DFT results

| Compound | Symmetry | Functional | Density [g/cm3] | Average nearest-neighbor distance ⟨dNN⟩ [Å] | Unit-cell parameter a [Å] | c-axis lattice parameter [Å] | Mean distance between the tantalum site and the 8 closest atoms [Å] |
|---|---|---|---|---|---|---|---|
| HfNbTa₂Mo₄ | P4/mmm, No. 123 | r2SCAN | 12.43 | 2.796 | 4.573 | 6.495 | 2.805 |